Simulation summary

the study of doping limits (r2SCAN+rVV10, against HSE06's band edges) run on La2HfTe4Se (No. 62) finished: p-type doping limit above the VBM = -0.19 eV, n-type doping limit below the conduction band minimum = -0.19 eV
the study of doping limits (r2SCAN, against HSE06's band edges) run on pseudocubic Si3P4 (P-43m) finished: p-type doping limit above the VBM = 0.10 eV, n-type doping limit below the conduction band minimum = -1.61 eV
the study of doping limits (r2SCAN+rVV10, against HSE06's band edges) run on HgZn3Te4 (P3m1) finished: p-type doping limit above the VBM = -0.59 eV, n-type doping limit below the conduction band minimum = 0.60 eV
the study of doping limits (r2SCAN+rVV10, against HSE06's band edges) run on GeSbSe (No. 12) finished: p-type doping limit above the VBM = -0.09 eV
the study of doping limits (r2SCAN, against HSE06's band edges) run on Y2SiO4Se (No. 57) finished: p-type doping limit above the VBM = -0.15 eV
the study of doping limits (r2SCAN, against HSE06's band edges) run on monoclinic Pr2SiO4Te finished: p-type doping limit above the VBM = -0.43 eV
the study of doping limits (r2SCAN, against HSE06's band edges) run on BaHfSeS2 (Pnma) finished: p-type doping limit above the VBM = -0.19 eV, n-type doping limit below the conduction band minimum = -0.33 eV
the study of doping limits (r2SCAN+rVV10, against HSE06's band edges) run on AlSiTe3 (No. 162) finished: p-type doping limit above the VBM = 0.05 eV, n-type doping limit below the conduction band minimum = 0.02 eV
the study of doping limits (r2SCAN, against HSE06's band edges) run on Be2SiC2 (No. 137) finished: p-type doping limit above the VBM = 0.60 eV, n-type doping limit below the conduction band minimum = 0.02 eV
the study of doping limits (r2SCAN, against HSE06's band edges) run on Ba2PI (No. 166) finished: p-type doping limit above the VBM = 0.68 eV, n-type doping limit below the conduction band minimum = -0.96 eV
the study of doping limits (r2SCAN, against HSE06's band edges) run on RbSnP (No. 186) finished: p-type doping limit above the VBM = -0.79 eV, n-type doping limit below the conduction band minimum = 0.05 eV
the study of doping limits (r2SCAN+rVV10, against HSE06's band edges) run on zinc diphosphide (ZnP2) (No. 92) finished: p-type doping limit above the VBM = -0.32 eV, n-type doping limit below the conduction band minimum = -0.37 eV, larger of the doping-limit offsets EC − E_lim(n) and E_lim(p) − EV = -0.32 eV
the study of doping limits (r2SCAN+rVV10, against HSE06's band edges) run on Na3ScGe2Se6 (P312) finished: p-type doping limit above the VBM = 0.56 eV
the study of doping limits (r2SCAN+rVV10, against HSE06's band edges) run on Mg3TeSe2 (Cmcm) finished: p-type doping limit above the VBM = 0.01 eV, n-type doping limit below the conduction band minimum = 0.11 eV, larger of the doping-limit offsets EC − E_lim(n) and E_lim(p) − EV = 0.11 eV
the study of doping limits (r2SCAN, against HSE06's band edges) run on OsSeS (No. 198) finished: p-type doping limit above the VBM = -0.34 eV, n-type doping limit below the conduction band minimum = -1.51 eV
the study of doping limits (r2SCAN, against HSE06's band edges) run on Al2Si34C35O (Pmm2) finished: p-type doping limit above the VBM = 0.67 eV, n-type doping limit below the conduction band minimum = 0.58 eV, min(n-type doping limit below CBM, p-type doping limit above VBM) = 0.58 eV